1. orthorhombic Co2Pt2Ni (#44): PBEsol density of states within about 0.2 eV of the Fermi level 1.128 states/eV per atom, spin polarisation near the Fermi level -59.61 %, largest spin moment on one atom 1.795 μB
2. tetragonal Ta3Ir2 (#123): LAK density of states within about 0.2 eV of the Fermi level 0.778 states/eV per atom
3. tetragonal VPt8 (#139): WC density of states within about 0.2 eV of the Fermi level 1.040 states/eV per atom
4. hexagonal Ni7Sb (#187): PBEsol density of states within about 0.2 eV of the Fermi level 1.584 states/eV per atom, spin polarisation near the Fermi level -51.09 %, largest spin moment on one atom 0.533 μB, magnetocrystalline anisotropy (positive for an easy axis) 0.001 meV/atom, magnetocrystalline anisotropy per volume (positive for an easy axis) 0.012 MJ/m³, orbital moment of the most magnetic element 0.024 μB
5. rhombohedral Ni3Tl2Se2 (#166): r2SCAN density of states within about 0.2 eV of the Fermi level 0.704 states/eV per atom
6. 1T-titanium diselenide, +1.5% uniaxial deformation along [1-100], cell otherwise fixed: rev-vdW-DF2 density of states within about 0.2 eV of the Fermi level 0.336 states/eV per atom, mean Fermi velocity 3.555 10⁵ m/s, energy relative to the unstrained cell 1.386 meV/atom, uniaxial stress, positive in tension 1.634 GPa
7. orthorhombic NbFe2B4 (#71): BEEF-vdW density of states within about 0.2 eV of the Fermi level 0.578 states/eV per atom, spin polarisation near the Fermi level -59.58 %, largest spin moment on one atom 1.056 μB
8. tetragonal Mn2FeSi (#139): MGGAC density of states within about 0.2 eV of the Fermi level 0.914 states/eV per atom, spin polarisation near the Fermi level -5.91 %, largest spin moment on one atom 2.301 μB